Simulation summary

[r²SCAN] Rb4SSe [R-3m]: effective mass of electrons = 0.34 m₀
[r²SCAN] AlFeLa2O6 [I4/m] (remark: not the ground state; doubtful): effective mass of electrons = 2.32 m₀
[GFN1-xTB (tight binding)] PbSi5C6 [Pmm2]: effective mass of electrons = 0.40 m₀
[r²SCAN+D3(BJ)-ATM] aluminum niobate (AlNbO4) [P2/c]: effective mass of electrons = 1.44 m₀
[PBEsol] H3KNa2 [Immm]: effective mass of electrons = 0.74 m₀
[r²SCAN] RbKAg2Se2 [P4mm]: effective mass of electrons = 0.18 m₀
[PBEsol] BrC2LiN2 [C2/m] (remark: doubtful): effective mass of electrons = 1.47 m₀
[PBEsol] ordered AgHg2BSe1.5S2.5 [P1]: effective mass of electrons = 0.07 m₀
[PBEsol] Al4P2AsSb [I-42m]: effective mass of electrons = 0.27 m₀
[PBEsol+D3(BJ)] Al2Se4Te [I4/m] (remark: doubtful: the k-points may have missed a band edge, or a crossing of bands): effective mass of electrons = 0.90 m₀
[r²SCAN] CdPbTe2 [Pmc21]: effective mass of electrons = 0.44 m₀
[MS-PBEl] Bi6Cd4O13 [Amm2] (remark: doubtful): effective mass of electrons = 0.29 m₀
[HSE06] GaIrS [Pmn21] (remark: doubtful): effective mass of electrons = 0.56 m₀
[GAM] YScV2O8 [I-4m2]: effective mass of electrons = 1.18 m₀
[PBEsol] Bi2O8Sb4Se [P-1]: effective mass of electrons = 0.57 m₀
[GLLB-SC] SrPbSe2 [R-3m]: effective mass of electrons = 0.27 m₀
[r²SCAN] B2CaO6Si [R-3]: effective mass of electrons = 2.11 m₀
[r²SCAN] CdClO2P [P21/m]: effective mass of electrons = 1.14 m₀
[LDA] CdPbSe2 [P3m1] (remark: doubtful): effective mass of electrons = 0.35 m₀
[HSE06+D3(BJ)] diphosphorus trisulfide (P2S3) [Pnma]: effective mass of electrons = 0.51 m₀
[r²SCAN] NaRhS2 [R-3m]: effective mass of electrons = 0.40 m₀
[r²SCAN] Ag4Sn2S2TeSe3 [P1] (remark: doubtful: the gap is so narrow that the bands may be inverted): effective mass of electrons = 0.06 m₀
[PBEsol+SOC] ordered Rb0.5Cs0.5ScTe2 [P-6m2]: effective mass of electrons = 0.61 m₀
[AM05] Cs2H6Sn [Fm-3m]: effective mass of electrons = 0.45 m₀